When the vapor-phase conversion of BH(CH3)2 and AlH3 into BH2CH3 and AlH2(CH3) by exchange of ligands is calculated with collision-limit rate theory on PW6B95-D3(BJ)//ωB97X-D3(BJ) (remark: not checked against measurements; no saddle was found, and the real rate may be far lower; the pair may be trapped as a complex), the common logarithm of an upper bound on the second-order rate coefficient in cm³ molecule⁻¹ s⁻¹ at 100 °C in the infinite-pressure limit is -9.8, the common logarithm of an upper bound on the second-order rate coefficient in cm³ molecule⁻¹ s⁻¹ at 200 °C in the infinite-pressure limit is -9.6, the common logarithm of an upper bound on the second-order rate coefficient in cm³ molecule⁻¹ s⁻¹ at 300 °C in the infinite-pressure limit is -9.4 and the common logarithm of an upper bound on the second-order rate coefficient in cm³ molecule⁻¹ s⁻¹ at 400 °C in the infinite-pressure limit is -9.3.

We ran collision-limit rate theory on ωB97M-V//ωB97X-D3(BJ) on the gas-phase protolysis SnCl2 + (CH3)3CNH2 → Sn((CH3)3CNH)Cl + HCl (remark: this method missed its lab check on rates; no saddle was found, and the real rate may be far lower) and found that its common logarithm of an upper bound on the second-order rate coefficient in cm³ molecule⁻¹ s⁻¹ at 100 °C in the infinite-pressure limit is -21.3, its common logarithm of an upper bound on the second-order rate coefficient in cm³ molecule⁻¹ s⁻¹ at 200 °C in the infinite-pressure limit is -19.1, its common logarithm of an upper bound on the second-order rate coefficient in cm³ molecule⁻¹ s⁻¹ at 300 °C in the infinite-pressure limit is -17.7 and its common logarithm of an upper bound on the second-order rate coefficient in cm³ molecule⁻¹ s⁻¹ at 400 °C in the infinite-pressure limit is -16.7.

We ran collision theory for hard spheres 5 Å across on vapor-phase SiHCl insertion into a bond of TaBr5 producing Ta(SiHBrCl)Br4 (remark: not checked against measurements; no saddle was found, and the real rate may be far lower; may be far slower at low pressure) and found that its common logarithm of an upper bound on the second-order rate coefficient in cm³ molecule⁻¹ s⁻¹ at 100 °C in the infinite-pressure limit is -9.5, its common logarithm of an upper bound on the second-order rate coefficient in cm³ molecule⁻¹ s⁻¹ at 200 °C in the infinite-pressure limit is -9.5, its common logarithm of an upper bound on the second-order rate coefficient in cm³ molecule⁻¹ s⁻¹ at 300 °C in the infinite-pressure limit is -9.4 and its common logarithm of an upper bound on the second-order rate coefficient in cm³ molecule⁻¹ s⁻¹ at 400 °C in the infinite-pressure limit is -9.4.

We ran collision theory for hard spheres 5 Å across on the gas-phase reaction Ru(cyclo[CHCHCHCHN])(EtCp) + Si(O)(OSiH3)3 → Ru(cyclo[C(CHCH3)CHCHCHCH])(cyclo[CHCHCHCHN]) + Si(OH)(OSiH3)3 (second reactant: a molecular model of a non-bridging oxygen, which is an Si-O radical; surface modeled: silica) (remark: not checked against measurements; no saddle was found, and the real rate may be far lower) and found that its common logarithm of an upper bound on the second-order rate coefficient in cm³ molecule⁻¹ s⁻¹ at 100 °C in the infinite-pressure limit is -9.7, its common logarithm of an upper bound on the second-order rate coefficient in cm³ molecule⁻¹ s⁻¹ at 200 °C in the infinite-pressure limit is -9.6, its common logarithm of an upper bound on the second-order rate coefficient in cm³ molecule⁻¹ s⁻¹ at 300 °C in the infinite-pressure limit is -9.6 and its common logarithm of an upper bound on the second-order rate coefficient in cm³ molecule⁻¹ s⁻¹ at 400 °C in the infinite-pressure limit is -9.5.

When the gas-phase ligand exchange HfHI3 + BH3 → HfH2I2 + BH2I is calculated with collision-limit rate theory on r2SCAN-D4//ωB97X-D3(BJ) (remark: not checked against measurements; no saddle was found, and the real rate may be far lower; the pair may be trapped as a complex), the common logarithm of an upper bound on the second-order rate coefficient in cm³ molecule⁻¹ s⁻¹ at 100 °C in the infinite-pressure limit is -25.5, the common logarithm of an upper bound on the second-order rate coefficient in cm³ molecule⁻¹ s⁻¹ at 200 °C in the infinite-pressure limit is -21.7, the common logarithm of an upper bound on the second-order rate coefficient in cm³ molecule⁻¹ s⁻¹ at 300 °C in the infinite-pressure limit is -19.2 and the common logarithm of an upper bound on the second-order rate coefficient in cm³ molecule⁻¹ s⁻¹ at 400 °C in the infinite-pressure limit is -17.4.

When the gas-phase ligand exchange TiH3F + BH3 → TiH4 + BH2F is calculated with collision-limit rate theory on PBE0-D3(BJ)//ωB97X-D3(BJ) (remark: not checked against measurements; no saddle was found, and the real rate may be far lower; the pair may be trapped as a complex), the common logarithm of an upper bound on the second-order rate coefficient in cm³ molecule⁻¹ s⁻¹ at 100 °C in the infinite-pressure limit is -22.7, the common logarithm of an upper bound on the second-order rate coefficient in cm³ molecule⁻¹ s⁻¹ at 200 °C in the infinite-pressure limit is -19.8, the common logarithm of an upper bound on the second-order rate coefficient in cm³ molecule⁻¹ s⁻¹ at 300 °C in the infinite-pressure limit is -18.0 and the common logarithm of an upper bound on the second-order rate coefficient in cm³ molecule⁻¹ s⁻¹ at 400 °C in the infinite-pressure limit is -16.6.

When the protonolysis reaction RhCl(CO)2(g) + PH3(g) → Rh(PH2)(CO)2(g) + HCl(g) is calculated with collision-limit rate theory on PBE0-D3(BJ)//ωB97X-D3(BJ) (remark: the same calculation in ωB97M-V missed its lab check on rates; no saddle was found, and the real rate may be far lower; the pair may be trapped as a complex), the common logarithm of an upper bound on the second-order rate coefficient in cm³ molecule⁻¹ s⁻¹ at 100 °C in the infinite-pressure limit is -14.4, the common logarithm of an upper bound on the second-order rate coefficient in cm³ molecule⁻¹ s⁻¹ at 200 °C in the infinite-pressure limit is -13.4, the common logarithm of an upper bound on the second-order rate coefficient in cm³ molecule⁻¹ s⁻¹ at 300 °C in the infinite-pressure limit is -12.6 and the common logarithm of an upper bound on the second-order rate coefficient in cm³ molecule⁻¹ s⁻¹ at 400 °C in the infinite-pressure limit is -12.1.

We ran collision theory for hard spheres 5 Å across on the vapor-phase conversion of Ru(CO)3 into RuH(PH2)(CO)3 via PH3 oxidative addition (remark: not checked against measurements; no saddle was found, and the real rate may be far lower; may be far slower at low pressure) and found that its common logarithm of an upper bound on the second-order rate coefficient in cm³ molecule⁻¹ s⁻¹ at 100 °C in the infinite-pressure limit is -9.4, its common logarithm of an upper bound on the second-order rate coefficient in cm³ molecule⁻¹ s⁻¹ at 200 °C in the infinite-pressure limit is -9.3, its common logarithm of an upper bound on the second-order rate coefficient in cm³ molecule⁻¹ s⁻¹ at 300 °C in the infinite-pressure limit is -9.3 and its common logarithm of an upper bound on the second-order rate coefficient in cm³ molecule⁻¹ s⁻¹ at 400 °C in the infinite-pressure limit is -9.3.

When the protonolysis reaction Ga(OH)2F(g) + H2O(g) → Ga(OH)3(g) + HF(g) is calculated with collision-limit rate theory on ωB97M-V//ωB97X-D3(BJ) (remark: this method missed its lab check on rates; no saddle was found, and the real rate may be far lower), the common logarithm of an upper bound on the second-order rate coefficient in cm³ molecule⁻¹ s⁻¹ at 100 °C in the infinite-pressure limit is -13.6, the common logarithm of an upper bound on the second-order rate coefficient in cm³ molecule⁻¹ s⁻¹ at 200 °C in the infinite-pressure limit is -12.7, the common logarithm of an upper bound on the second-order rate coefficient in cm³ molecule⁻¹ s⁻¹ at 300 °C in the infinite-pressure limit is -12.2 and the common logarithm of an upper bound on the second-order rate coefficient in cm³ molecule⁻¹ s⁻¹ at 400 °C in the infinite-pressure limit is -11.7.

We ran collision-limit rate theory on r2SCAN-D4//ωB97X-D3(BJ) on the vapor-phase conversion of MoH3Cl2 and BH3 into MoH4Cl and BH2Cl by exchange of ligands (remark: not checked against measurements; no saddle was found, and the real rate may be far lower; the pair may lose H2 instead) and found that its common logarithm of an upper bound on the second-order rate coefficient in cm³ molecule⁻¹ s⁻¹ at 100 °C in the infinite-pressure limit is -16.5, its common logarithm of an upper bound on the second-order rate coefficient in cm³ molecule⁻¹ s⁻¹ at 200 °C in the infinite-pressure limit is -14.8, its common logarithm of an upper bound on the second-order rate coefficient in cm³ molecule⁻¹ s⁻¹ at 300 °C in the infinite-pressure limit is -13.6 and its common logarithm of an upper bound on the second-order rate coefficient in cm³ molecule⁻¹ s⁻¹ at 400 °C in the infinite-pressure limit is -12.8.

When the vapor-phase conversion of GaF3 and SnCl4 into GaClF2 and SnCl3F by exchange of ligands is calculated with collision theory for hard spheres 5 Å across (remark: not checked against measurements; no saddle was found, and the real rate may be far lower; one step's saddle wasn't found in DFT), the common logarithm of an upper bound on the second-order rate coefficient in cm³ molecule⁻¹ s⁻¹ at 100 °C in the infinite-pressure limit is -9.6, the common logarithm of an upper bound on the second-order rate coefficient in cm³ molecule⁻¹ s⁻¹ at 200 °C in the infinite-pressure limit is -9.6, the common logarithm of an upper bound on the second-order rate coefficient in cm³ molecule⁻¹ s⁻¹ at 300 °C in the infinite-pressure limit is -9.5 and the common logarithm of an upper bound on the second-order rate coefficient in cm³ molecule⁻¹ s⁻¹ at 400 °C in the infinite-pressure limit is -9.5.

We ran collision-limit rate theory on PW6B95-D3(BJ)//ωB97X-D3(BJ) on the gas-phase ligand exchange YCl3 + Al(C2H5)3 → Y(C2H5)Cl2 + Al(C2H5)2Cl (remark: not checked against measurements; no saddle was found, and the real rate may be far lower; the pair may be trapped as a complex) and found that its common logarithm of an upper bound on the second-order rate coefficient in cm³ molecule⁻¹ s⁻¹ at 100 °C in the infinite-pressure limit is -15.3, its common logarithm of an upper bound on the second-order rate coefficient in cm³ molecule⁻¹ s⁻¹ at 200 °C in the infinite-pressure limit is -13.9, its common logarithm of an upper bound on the second-order rate coefficient in cm³ molecule⁻¹ s⁻¹ at 300 °C in the infinite-pressure limit is -12.9 and its common logarithm of an upper bound on the second-order rate coefficient in cm³ molecule⁻¹ s⁻¹ at 400 °C in the infinite-pressure limit is -12.2.

We ran collision-limit rate theory on PBE0-D3(BJ)//ωB97X-D3(BJ) on the gas-phase ligand exchange Zr(CH3)2F2 + Al(CH3)3 → Zr(CH3)3F + Al(CH3)2F (remark: not checked against measurements; no saddle was found, and the real rate may be far lower) and found that its common logarithm of an upper bound on the second-order rate coefficient in cm³ molecule⁻¹ s⁻¹ at 100 °C in the infinite-pressure limit is -13.9, its common logarithm of an upper bound on the second-order rate coefficient in cm³ molecule⁻¹ s⁻¹ at 200 °C in the infinite-pressure limit is -12.8, its common logarithm of an upper bound on the second-order rate coefficient in cm³ molecule⁻¹ s⁻¹ at 300 °C in the infinite-pressure limit is -12.1 and its common logarithm of an upper bound on the second-order rate coefficient in cm³ molecule⁻¹ s⁻¹ at 400 °C in the infinite-pressure limit is -11.6.

When the gas-phase ligand exchange SnCl2 + (CH3)2NNH2 → Sn(CH3N(CH3)NH)Cl + HCl is calculated with collision-limit rate theory on PBE0-D3(BJ)//ωB97X-D3(BJ) (remark: the same calculation in ωB97M-V missed its lab check on rates; no saddle was found, and the real rate may be far lower), the common logarithm of an upper bound on the second-order rate coefficient in cm³ molecule⁻¹ s⁻¹ at 100 °C in the infinite-pressure limit is -21.1, the common logarithm of an upper bound on the second-order rate coefficient in cm³ molecule⁻¹ s⁻¹ at 200 °C in the infinite-pressure limit is -19.0, the common logarithm of an upper bound on the second-order rate coefficient in cm³ molecule⁻¹ s⁻¹ at 300 °C in the infinite-pressure limit is -17.6 and the common logarithm of an upper bound on the second-order rate coefficient in cm³ molecule⁻¹ s⁻¹ at 400 °C in the infinite-pressure limit is -16.6.

When the gas-phase protolysis Sn(NH2)3Cl + NH3 → Sn(NH2)4 + HCl is calculated with collision-limit rate theory on PBE0-D3(BJ)//ωB97X-D3(BJ) (remark: the same calculation in ωB97M-V missed its lab check on rates; no saddle was found, and the real rate may be far lower), the common logarithm of an upper bound on the second-order rate coefficient in cm³ molecule⁻¹ s⁻¹ at 100 °C in the infinite-pressure limit is -23.8, the common logarithm of an upper bound on the second-order rate coefficient in cm³ molecule⁻¹ s⁻¹ at 200 °C in the infinite-pressure limit is -20.8, the common logarithm of an upper bound on the second-order rate coefficient in cm³ molecule⁻¹ s⁻¹ at 300 °C in the infinite-pressure limit is -18.8 and the common logarithm of an upper bound on the second-order rate coefficient in cm³ molecule⁻¹ s⁻¹ at 400 °C in the infinite-pressure limit is -17.3.

We ran collision-limit rate theory on PW6B95-D3(BJ)//ωB97X-D3(BJ) on Al(N(CH3)2)3 + Br → Al(CH3NCH2)(N(CH3)2)2 + HBr in the gas phase (remark: no saddle was found, and the real rate may be far lower; the pair may be trapped as a complex) and found that its common logarithm of an upper bound on the second-order rate coefficient in cm³ molecule⁻¹ s⁻¹ at 100 °C in the infinite-pressure limit is -9.6, its common logarithm of an upper bound on the second-order rate coefficient in cm³ molecule⁻¹ s⁻¹ at 200 °C in the infinite-pressure limit is -9.5, its common logarithm of an upper bound on the second-order rate coefficient in cm³ molecule⁻¹ s⁻¹ at 300 °C in the infinite-pressure limit is -9.4 and its common logarithm of an upper bound on the second-order rate coefficient in cm³ molecule⁻¹ s⁻¹ at 400 °C in the infinite-pressure limit is -9.4.

We ran collision-limit rate theory on r2SCAN-D4//ωB97X-D3(BJ) on the gas-phase protolysis Al(NH2)2Cl + NH3 → Al(NH2)3 + HCl (remark: the same calculation in ωB97M-V missed its lab check on rates; no saddle was found, and the real rate may be far lower) and found that its common logarithm of an upper bound on the second-order rate coefficient in cm³ molecule⁻¹ s⁻¹ at 100 °C in the infinite-pressure limit is -21.1, its common logarithm of an upper bound on the second-order rate coefficient in cm³ molecule⁻¹ s⁻¹ at 200 °C in the infinite-pressure limit is -18.6, its common logarithm of an upper bound on the second-order rate coefficient in cm³ molecule⁻¹ s⁻¹ at 300 °C in the infinite-pressure limit is -16.9 and its common logarithm of an upper bound on the second-order rate coefficient in cm³ molecule⁻¹ s⁻¹ at 400 °C in the infinite-pressure limit is -15.7.